Calculations on adsorbed atomic N on the (0001) surface of Ru (P63/mmc) (unreconstructed, with the B step (close-packed, with a triangular microfacet), on the vicinal (01-19) surface with terraces 10.5 Å wide on average, between A and B steps in turn, one N per 8.1 Å of step, with N at the step, in an fcc hollow, bonded to 2 Ru of the step's edge and 1 Ru of the terrace) with GGA-PBEsol yield a vertical distance above the unrelaxed step edge of 1.17 Å, a lateral offset from the unrelaxed step edge toward the lower terrace of -0.60 Å and a shortest nitrogen-ruthenium distance of 1.90 Å.
Calculations on the O adatom on the (111) surface of cubic copper (Cu) (Fm-3m) (unreconstructed, with the A step (close-packed, with a square microfacet), on the vicinal (557) surface with terraces 12.4 Å wide, one O per 7.6 Å of step, with O at the step, in an fcc hollow, bonded to 2 Cu of the step's foot and 1 Cu of the terrace) with GGA-PBEsol yield a vertical distance above the unrelaxed step edge of -0.78 Å, a lateral offset from the unrelaxed step edge toward the lower terrace of 2.08 Å and a shortest oxygen-copper distance of 1.92 Å.
Calculations on the H adatom on the (111) surface of cubic platinum (Pt) (Fm-3m) (unreconstructed, with the B step (close-packed, with a triangular microfacet), on the vicinal (332) surface with terraces 12.8 Å wide, one H per 8.3 Å of step, with H at the step, bonded to 2 Pt of the step's edge and 1 Pt of the step's foot) with GGA-PBEsol yield a vertical distance above the unrelaxed step edge of -0.22 Å, a lateral offset from the unrelaxed step edge toward the lower terrace of 0.90 Å and a shortest hydrogen-platinum distance of 1.83 Å.